crystal; space group; system; theory; remark; ΔEf [eV]
Y2IrNiB2N2; P-4m2; neutral Y interstitial, 32-atom cell, from the pure elements; r²SCAN; -; 8.53
Sr2PdZn; R3m; neutral Zn interstitial, 28-atom cell, from the pure elements; PET-MAD-S 1.6 (machine-learned potential); -; 0.04
tetragonal ScFe2Al4; I4/mmm, tetragonal; neutral Sc antisite on the Al site (ScAl), 28-site supercell, all Δμ = 0 relative to the elemental phases; r²SCAN; -; 1.08
Hf6RuAl2; P-62m; neutral Hf vacancy (13-fold site), 27-atom cell, from the pure elements; vdW-DF3-opt2; doubtful: it includes the strain energy of another functional's geometry; 2.99
monoclinic Ta4CN; C2/m, monoclinic; neutral Ta vacancy defect (VTa) (next to 1 C and 2 N), 36-site supercell, all Δμ = 0 relative to the elemental phases; PET-OMat-S (machine-learned potential); -; 2.94
tetragonal RhCo2Ni9; P4/mmm, tetragonal; neutral Co antisite on the Rh site (CoRh), 48-site supercell, all Δμ = 0 relative to the elemental phases; GGA-PBEsol; -; -0.07
Ta7Nb9; Pm-3m; neutral Nb vacancy (next to 8 Nb), 32-atom cell, Nb-rich; r²SCAN; -; 2.53
triclinic La8Ga2Si; P-1, triclinic; neutral La vacancy defect (VLa) (next to 1 Ga, 3 La and 2 Si), 33-site supercell, all Δμ = 0 relative to the elemental phases; GGA-PBEsol; -; 0.90
monoclinic CaAu8Al4; C2/m, monoclinic; neutral Al self-interstitial (Al_i), 26-site supercell, all Δμ = 0 relative to the elemental phases; HSE; doubtful: it includes the strain energy of another functional's geometry; 0.50
orthorhombic Sc4PtAu3; Pmmm, orthorhombic; neutral Pt vacancy defect (VPt), 32-site supercell, all Δμ = 0 relative to the elemental phases; SevenNet-0 (machine-learned potential); -; 2.11
hexagonal ScPdSn; P-62c, hexagonal; neutral Sc antisite on the Pd site (ScPd) (10-fold site), 36-site supercell, all Δμ = 0 relative to the elemental phases; PET-MAD-S 1.6 (machine-learned potential); -; 2.78
triclinic HgZnC4N4Se4; P1, triclinic; neutral N self-interstitial (N_i), 28-site supercell, all Δμ = 0 relative to the elemental phases; HSE; -; 3.33
triclinic Pd4Au2Ag; P1, triclinic; neutral H interstitial (H_i), 28-site supercell, all Δμ = 0 relative to the elemental phases; r²SCAN; -; -0.13
tetragonal In2GaAl3Sb6; P-4m2, tetragonal; neutral Sb vacancy defect (VSb) (site 3 of 3), 24-site supercell, all Δμ = 0 relative to the elemental phases; HSE; doubtful: it includes the strain energy of another functional's geometry; 3.30
trigonal ScZrSnC; P-3m1, trigonal; neutral Sn vacancy defect (VSn), 32-site supercell, all Δμ = 0 relative to the elemental phases; HSE; doubtful: it includes the strain energy of another functional's geometry; 2.23
tetragonal ZrTiCu2Si4; P4mm, tetragonal; neutral Ti vacancy defect (VTi), 32-site supercell, all Δμ = 0 relative to the elemental phases; DFT-LDA; doubtful: it includes the strain energy of another functional's geometry; 3.99
Ta2Si; Pnma; neutral Si-on-Ta antisite (9-fold site), 24-atom cell, Si-rich; GGA-PBEsol; -; 1.43
hexagonal Mg4Pt2GaSi; P-6m2, hexagonal; neutral Ga antisite on the Mg site (GaMg) (next to 3 Ga, 4 Mg and 4 Pt), 32-site supercell, all Δμ = 0 relative to the elemental phases; HSE; doubtful: it includes the strain energy of another functional's geometry; 0.48
orthorhombic In3Ga5P5As3; Pmm2, orthorhombic; neutral P vacancy defect (VP) (site 1 of 5), 32-site supercell, all Δμ = 0 relative to the elemental phases; r²SCAN; -; 3.02
Ti4RhPd; P4/mmm; neutral Rh-on-Ti antisite (next to 4 Pd, 1 Rh and 9 Ti), 54-atom cell, from the pure elements; r²SCAN; -; -0.15
monoclinic ordered GaP0.8Sb0.2; Cm, monoclinic; neutral Sb antisite on the P site (SbP) (site 4 of 4), 30-site supercell, all Δμ = 0 relative to the elemental phases; HSE; doubtful: it includes the strain energy of another functional's geometry; 0.78
monoclinic InGaBP3; Cm, monoclinic; neutral In vacancy defect (VIn), 36-site supercell, all Δμ = 0 relative to the elemental phases; MACE-MPA-0 (machine-learned potential); -; 1.23
RbAuS2O8; P-1; neutral Au interstitial, 36-atom cell, from the pure elements; r²SCAN; -; 1.92
tetragonal LaCo2BP; I4mm, tetragonal; neutral La vacancy defect (VLa), 25-site supercell, all Δμ = 0 relative to the elemental phases; SevenNet-0 (machine-learned potential); -; 3.70